First-principles data

[revTPSS] Cu3Au-type CrPt3: net moment = 0.68 μB/atom; vs expt.: saturation moment per atom = 0.545 μB (Cu3Au type, 0 K, ordered state)